Simulation summary

decomposition of CH<sub>3</sub>CH<sub>2</sub>OH* to CH<sub>2</sub>CH<sub>2</sub>OH* + H* over Ir(111) in the presence of coadsorbed cyclopentadienyl (Cp) at 1.9 nm⁻², simulation cell of 1.61 nm² in the surface plane by RPBE//rev-vdW-DF2 (remark: the layer has a lower arrangement that the search missed) => reverse reaction barrier with respect to separately adsorbed products 0.88 eV
the reaction SiH2I2* → SiH2I* + I* on Si-terminated NbSi2(10-12) precovered with 5.2 I per nm², 1.53 nm² cell by optB88-vdW//rev-vdW-DF2 (remark: the same calculation in rev-vdW-DF2 missed its lab check on clean surfaces' barriers; the surface itself rearranges; an adsorbed state may be short-lived; a lower path, on which other bonds change too, may exist) => reverse reaction barrier with respect to separately adsorbed products 1.99 eV
elementary step CH<sub>3</sub>CH<sub>2</sub>I* → CH<sub>2</sub>CH<sub>2</sub>I* + H* on CH<sub>2</sub>CHCH<sub>2</sub>-covered Rh(111) with 3.0 preadsorbed CH<sub>2</sub>CHCH<sub>2</sub> per nm², simulation cell of 1.01 nm² in the surface plane by rev-vdW-DF2 (remark: this method missed its lab check on clean surfaces' barriers; the layer rearranges into a higher form than its reference, and a lower one may exist; an adsorbed state may be short-lived) => reverse reaction barrier with respect to separately adsorbed products 0.72 eV
SiH<sub>3</sub>N(CH<sub>3</sub>)<sub>2</sub>* → N(CH<sub>3</sub>)<sub>2</sub>* + SiH<sub>3</sub>* on the (110) face of CsCl-type RuSi, Ru/Si-terminated, with an Si precoverage of 14.4 per nm², simulation cell of 0.97 nm² in the surface plane by rev-vdW-DF2 (remark: this method missed its lab check on clean surfaces' barriers; the surface itself rearranges) => reverse reaction barrier with respect to separately adsorbed products 0.84 eV